DFT results

Task: estimate the r²SCAN+SOC result for BaH4Ti [R-3m] (remark: doubtful: the cell's symmetry or starting geometry may have kept it from a lower structure).
Answer: density of states within about 0.4 eV of the Fermi level 0.451 states/eV per atom

Q: What does PBEsol give for a neutral N vacancy defect in MgNZr3 [Pmmm] (30-atom supercell)?
A: The density of states within about 0.4 eV of the Fermi level is 0.720 states/eV per atom.

Task: estimate the HSE12 result for neutral interstitial Ag in Ag2Mg3Sr [P6/mmm] (36-atom supercell).
Answer: density of states within about 0.4 eV of the Fermi level 0.412 states/eV per atom

Task: estimate the r²SCAN+rVV10 result for a neutral Ni vacancy defect in MoNi2Pt [I4/mmm] (32-atom supercell).
Answer: density of states within about 0.4 eV of the Fermi level 0.795 states/eV per atom

Task: estimate the HSE06 result for a neutral H interstitial in Ba2O10Ru3 [P-1] (30-atom supercell).
Answer: density of states within about 0.4 eV of the Fermi level 0.277 states/eV per atom

Task: estimate the SCAN+rVV10 result for Ca3CoIn3Sn2 [P-62m].
Answer: density of states within about 0.4 eV of the Fermi level 0.473 states/eV per atom

Q: What does r2SCAN give for Fe2Mn3Si3 [P6_3/mcm]?
A: The density of states within about 0.4 eV of the Fermi level is 0.468 states/eV per atom, the spin polarisation near the Fermi level is -34.04 % and the largest spin moment on one atom is 3.282 μB.

Q: What does HISS give for Ag substituting for Au in Au3In4 [I-43d] (1 in 12) (remark: doubtful)?
A: The density of states within about 0.4 eV of the Fermi level is 0.233 states/eV per atom.